DFT (PBEsol) gives CuLaBaO4 [I4mm, tetragonal] a ρ of 7.00 g/cm³ and a density of states at the Fermi level of 0.04 per eV per atom.
r2SCAN meta-GGA predicts that Au2PdSm [Pmn21, orthorhombic] has a ρ of 13.84 g/cm³, a decomposition energy ΔE_d (compound minus competing phases) of 16 meV per atom and a density of states at the Fermi level of 0.30 per eV per atom.